Simulation summary

compound  space group  system  theory  remark  result  experimental value
Li5TaO5 (lithium tantalum oxide)  C2/m, monoclinic  Ta(i)^× defect, 33 atoms per supercell  GGA-PBEsol  doubtful  total spin moment ms of the cell 0.421 μB; maximum spin magnetic moment on a single atom 0.077 μB  -
WMo2S6 (tungsten molybdenum sulfide)  -  Mo(W)^× defect in a sheet, 36-atom cell, μi = μi(pure element)  PET-MAD-S 1.6 (machine-learned potential)  -  ΔEf -0.22 eV  -
MoTeSe  C2/m, monoclinic  free-standing 2D crystal, 1 monolayer  HSE06@PBE  -  calculated energy gap 1.72 eV  -
ordered W0.5Mo0.5O3  P4/nmm, tetragonal  Va(O)^× defect (next to 1 Mo), 32 atoms per supercell  GGA-PBE  -  calculated largest Eg near the Fermi energy 0.211 eV; calculated E_LUMO − E_HOMO 0.000 eV  -
Mg4Al3InP4O20  P1  -  GGA-PBEsol  doubtful: the cell isn't fully relaxed  electron band mass 0.63 m0  -
zinc-blende AlP  F-43m  -  DFT-LDA  -  volume per atom 20.0 Å3/atom  -
PbSe  Cmcm  sheet, 1 layer  GGA-PBEsol  -  CBM depth below vacuum 3.34 eV  PbSe (Fm-3m): electron affinity = 4.2 eV
TaWSi4 (tantalum tungsten silicide)  -  (010)-oriented film, ~8 Å thick ({001} of the parent tetragonal lattice)  DFT-LDA  doubtful  electronic density of states near the Fermi level (within about 0.2 eV) 0.387 states/eV per atom  -
ordered GaTe0.25Se0.75  Cm, monoclinic  free-standing 2D crystal, N = 2 layers  MACE-MPA-0+D3(BJ) (machine-learned potential)  -  cleaving energy 0.35 J/m²  -
ordered W0.5Mo0.5Te2  P2_1/m, monoclinic  Va(W)^× defect, 24-atom cell, μi = μi(pure element)  PET-OMat-S (machine-learned potential)  doubtful: it includes the strain energy of another functional's geometry  ΔEf 1.51 eV  -
CoNi2Si6 (cobalt nickel silicide)  I4/mmm, tetragonal  (100) facet, t_film = 7.6 Å  GGA-PBEsol  -  electronic density of states near the Fermi level (within about 0.2 eV) 0.283 states/eV per atom  -
(100)-oriented ordered GaAs0.2Sb0.8 surface  I-4m2, tetragonal  t_film = 8.7 Å  revPBE  -  calculated smallest direct gap 0.570 eV  bulk GaAs0.2Sb0.8 (alloy, F-43m): band gap = 0.68 eV (polycrystal, 300 K, optical)
InGaAlN3  P21  -  GGA-PBEsol  -  orientationally averaged effective hole mass (harmonic average) 0.458 m0  -
(11-20)-oriented GaAlNAs surface  P3m1, trigonal  t_film = 3.6 Å  r²SCAN  -  VBM depth below vacuum 5.75 eV  -
HfTa2C3 (hafnium tantalum carbide)  P-3m1, trigonal  -  DFT-LDA  -  electronic density of states near the Fermi level (within about 0.4 eV) 0.281 states/eV per atom  -
C15 TaV2  Fd-3m  neutral N interstitial, 24-atom cell, Ta-rich  r²SCAN  -  ΔEf -2.16 eV  -
FeCo3 intermetallic  Pm-3m, cubic  (111) facet, t_film = 8.0 Å  DFT-LDA  -  magnetization M 1.90 Bohr magnetons per atom  -
(100)-oriented ordered Ta0.5Nb0.5C surface  C2/m, monoclinic  t_film = 15.9 Å  GGA-PBE  -  electronic density of states near the Fermi level (within about 0.2 eV) 0.397 states/eV per atom  -
PbSn2O3 (lead tin oxide)  P2_1/m, monoclinic  free-standing 2D crystal, N = 2 layers  r2SCAN+rVV10  -  CBM depth below vacuum 3.02 eV  -
Co6Pd intermetallic  C2/m, monoclinic  -  PW91  -  magnetization M 1.49 Bohr magnetons per atom  -
chromium(II) fluoride  P2_1/c, monoclinic  O(F) defect, 4.17% O doping, -1.2% biaxial strain in the (100) plane  GGA-PBEsol  -  total spin moment ms of the cell 47 μB; maximum spin magnetic moment on a single atom 3.028 μB  -
Cu4SnP10 (copper tin phosphide)  R3m, rhombohedral  -  r2SCAN+D3(BJ)-ATM  -  calculated largest Eg near the Fermi energy 0.516 eV; calculated E_LUMO − E_HOMO 0.516 eV  -
PbGe3SeSTe2  Pm  As substituting for Se, 1 in 4  GGA-PBE  -  length of lattice vector a 6.145 Å; cell length b 4.108 Å; c-axis lattice parameter 8.658 Å; average distance from the dopant site to its 6 nearest neighbors 2.916 Å; ΔV/V (per-atom volumes) -0.516 %  -
(001)-oriented rock-salt indium nitride surface  Fm-3m, cubic  t_film = 14.0 Å  r2SCAN+D4  doubtful: it includes the strain energy of another functional's geometry  E_surf 1.19 J/m²  -